{"formula": "otherwise H-passivated Si(001)-(2×1) surface", "case": "band of the rock of SiH3 bonded to Si (2 modes per cell) at the reacting site after the step SiH3CH3(g) → SiH3* + CH3* (at the two atoms of one dimer (bare Si and bare Si)), simulation cell of 2.4 nm²", "xc": "rev-vdW-DF2", "remark": "not checked against measurements; the product may have lower forms", "infrared intensity (per cell, field normal to the surface) [km/mol]": 0.6}
{"formula": "amorphous HfO2 with 6.7 OH per nm²", "case": "reaction O-TiCl3* + H2O → O-TiCl2(OH)* + HCl (co-reactant's ligand exchange; following O-H* + TiCl4 → O-TiCl3* + HCl; the grafted Ti is bonded to one O and one OH of the surface), 1.19 nm² cell", "xc": "r2SCAN+rVV10", "remark": "one patch of a glass that a learned potential made", "highest occupied level of the slab (before the step, relative to vacuum) [eV]": -6.92, "lowest unoccupied level of the slab (before the step, relative to vacuum) [eV]": -4.19, "highest occupied level of the slab (after the step, with any gaseous product gone, relative to vacuum) [eV]": -6.75, "lowest unoccupied level of the slab (after the step, with any gaseous product gone, relative to vacuum) [eV]": -3.99}
{"formula": "a-SiO₂ surface at a coverage of 4.1 OH/nm²", "case": "band of the skeletal bend at CH bonded to two C and Ru (mixed with the bend of CH bonded to two C and Ru; skeletal bend at Ru bonded to five C and two O; one mode per cell) at the reacting site before the step O-H* + O-Ru(C5H5)* → (O)2Ru* + CpH (earlier: RuCp2 binds at O-H and loses Cp as CpH), simulation cell of 1.5 nm²", "xc": "r2SCAN+rVV10", "remark": "not checked against measurements; one small patch, and a learned potential made the glass", "infrared intensity (per cell, field normal to the surface) [km/mol]": 0.1}
{"formula": "the aqueous cleavage of the Si-Sb bond of SiH2(OH)-SbH2 (a cluster model of antimony-doped silicon) by F⁻ with NH4⁺", "case": "3 further explicit waters, etchant at 1 mol/L, its parts already together, associative path", "xc": "ωB97M-V/SMD//B3LYP-D4", "remark": "this method missed its lab check; the vibrations don't confirm a saddle", "electronic energy of the first transition state relative to the separated reactants (Si-F forms) [kJ/mol]": -19.5}
{"formula": "polar orthorhombic (Pca21) ZrO2 with Ga on 9.38% of the cation sites and V on 9.38% of the cation sites", "case": "stress-free, one quasi-random Zr26Ga3V3O64 cell, single domain, axis 1 the long one and 3 along the polarization as counted from fluorite", "xc": "r2SCAN+rVV10", "remark": "not checked against measurements; the polar phase is strongly distorted", "piezoelectric constant d33 [pm/V]": 0.3, "piezoelectric constant d31 [pm/V]": -9.1, "piezoelectric constant d32 [pm/V]": -2.9, "piezoelectric constant d15 [pm/V]": -10.1, "piezoelectric constant d24 [pm/V]": 12.3, "piezoelectric constant d33,f of a clamped film (along c) [pm/V]": -2.87}
{"formula": "first intermediate in the aqueous cleavage of the Si-Si bond of SiH2(OH)-SiH3 (a cluster model of silicon) by OH⁻ with N(CH3)4⁺", "case": "3 further explicit waters, etchant at 1 mol/L, its parts already together, associative path; at this point: adduct", "xc": "ωB97M-V/SMD//B3LYP-D4", "Si-Si Wiberg bond order (bond to the leaving group)": 0.93, "intrinsic atomic orbital charge on the central Si [e]": 0.89, "intrinsic atomic orbital charge on the leaving Si [e]": 0.27}
{"formula": "an O vacancy with added H near the interface of Al2SiO5 on GaN(0001)", "case": "0.8 Å into the amorphous Al2SiO5 from interface 1, the Ga face, (0001), of GaN against Al2SiO5", "xc": "DFT-r2SCAN", "remark": "one site in one model; one charge is only metastable; the passivant doesn't stay bonded at the defect; the same calculation in HSE06 missed its lab check", "transition level above valence band of GaN (+3/+2) [eV]": 3.44, "transition level above valence band of GaN (+2/+1) [eV]": -0.97}
{"formula": "surface reaction CH₃CH₂OH_ads → CH₂CH₂OH_ads + H_ads on Ru(0001) with 9.8 × 10¹⁴ cm⁻² of preadsorbed O", "case": "A = 1.02 nm²", "xc": "r2SCAN+rVV10//rev-vdW-DF2", "remark": "the same calculation in rev-vdW-DF2 missed its lab check on clean surfaces' barriers; any barrier to entering the layer is left out", "energy of the transition state relative to the gas-phase reactant [eV]": -0.47}